First-principles data

| Crystal | Symmetry | System | Functional | Density of states within about 0.2 eV of the Fermi energy [states/eV per atom] | Spin polarisation in the vicinity of the Fermi level [%] | Largest local spin magnetic moment μ_spin [μ_B] |
|---|---|---|---|---|---|---|
| monoclinic HfTiV2Se8 | C2/m, monoclinic | atomically thin sheet, 1 layer | rVV10 | 0.456 | 74.66 | 1.199 |